First-principles data

Crystal	Symmetry	Case	Functional	Remark	Surface energy [J/m2]
Ag₃Sb	Pmmn	(012) facet	r²SCAN	-	0.56
2H-TaSe₂	P6₃/mmc	(0001) facet	vdW-DF3-opt2	-	0.20
half-Heusler YPdBi	F4̄3m	(110) facet	r2SCAN+rVV10	-	1.31
Bi₁₆Sc₁₅ZrS₄₈	R3	(001) facet	r²SCAN	-	0.48
YPt₂Zn₉	I4₁/amd	(310) facet	r²SCAN	-	1.20
BaSrAs₃	Pnna	(110) facet	r2SCAN+rVV10	-	0.52
Fe₇Ir	Im3̄m	(100) facet	r²SCAN	-	2.60
Ag₂HgSnSe₃S	Cm	(110) facet	r2SCAN+rVV10	-	0.39
Cu₉Au₂Ge	P4/mmm	(001) facet	r²SCAN	-	1.42
Ta₂SeS₂	P2₁/m	(101̄) facet	r²SCAN	-	0.23
Zr3C2H	P-3m1	(0001) surface	LDA	-	1.28
SrAl2O4	Cmcm	(130) surface	r²SCAN	-	0.51
MgZn2Te3	Imm2	(132) surface	r²SCAN	-	0.33
BiAsO₄	I4₁/a	(114) facet	r2SCAN+rVV10	-	0.85
CaPb(BO₃)₂	R3̄	(101̄4) facet	r²SCAN	-	0.78
Tl₂TiO₃	Pnma	(001) facet	r²SCAN	perhaps lowered by a distortion	0.27
G-phase Mg₆Ni₁₆Si₇	-	(211) facet, no spin	r²SCAN	-	2.03
HfIrTe₄	Pmn2₁	(001) facet	r2SCAN+D4	-	0.16
PtPb2	I4/mcm	(110) surface	r²SCAN	-	0.39
DyPdAuSi₂	I4̄m2	(112) facet	r²SCAN	-	1.29
Sc₃Pd₂In₃	P6̄2m	(213̄1) facet	r²SCAN	-	1.32
Hf₃SiO₈	P4̄3m	(310) facet	r²SCAN	-	1.65
ordered Ba₀.₅Sr₀.₅O	R3̄m	(101̄4) facet	r²SCAN	-	0.47
LaAlSi	I41md	(101) surface	r²SCAN	-	1.21